DFT results

r2SCAN run on CsRbSn2O3 (No. 166), at 4.5 GPa finished: lattice constant a = 5.964 Å, lattice constant c = 14.94 Å, density = 5.453 g/cm³, mean distance to the nearest neighbour = 2.309 Å, shortest distance from Cs to its first shell of neighbours = 3.027 Å, longest distance from Cs to its first shell of neighbours = 3.027 Å
r2SCAN run on ordered Ti2In0.5Al0.5C (No. 187) finished: lattice constant a = 3.094 Å, lattice constant c = 13.92 Å, density = 5.138 g/cm³, mean distance to the nearest neighbour = 2.321 Å